Computed values

CsGaSeTe [#69] by GGA-PBEsol → electron effective mass m* 0.38 m_e
Na2Li3F5 [I4/mmm], +3% biaxial strain in the (001) plane, other dimensions held by GGA-PBE → electron effective mass m* 0.76 m_e
δ-MgB2H8, +1% biaxial strain in the (100) plane, other dimensions held by GGA-PBEsol → electron effective mass m* 0.62 m_e
PbCdS2 [#156], at 2 GPa by GGA-PBEsol → electron effective mass m* 0.38 m_e
SnPI [#8] by DFT-LDA → electron effective mass m* 0.24 m_e
Ti3SiO8 [#5] by DFT-LDA (remark: doubtful) → electron effective mass m* 1.39 m_e
Ba2ZrTiO6 [#225], -0.5% uniaxial strain along [111] by GGA-PBE (remark: doubtful: the result may have an error that comes from the set-up or the analysis) → electron effective mass m* 0.65 m_e
KNaO8I2 [#166] by GGA-PBEsol → electron effective mass m* 0.59 m_e
WMoS4 [#187], +3% biaxial strain in the (0001) plane by MS2 → electron effective mass m* 0.57 m_e
6H-SiC, -1% biaxial strain in the (10-10) plane by GFN1-xTB (tight binding) → electron effective mass m* 0.59 m_e [lab value: unstrained SiC (6H, P63mc): electron mass 0.69 m_e]
Ba2GaTaN4 [#99] by GGA-PBEsol (remark: doubtful) → electron effective mass m* 0.35 m_e
InAlP2 [#156] by GGA-PBEsol → electron effective mass m* 0.39 m_e
InAl3P2Sb2 [#160] by GGA-PBEsol → electron effective mass m* 0.10 m_e
orthorhombic perovskite MgGeO3, +3% uniaxial strain along [001] by PBE+D3 → electron effective mass m* 0.34 m_e
BiPb2TaO6 [#12] by GGA-PBE → electron effective mass m* 0.45 m_e
B2PN [#115] by r²SCAN → electron effective mass m* 0.31 m_e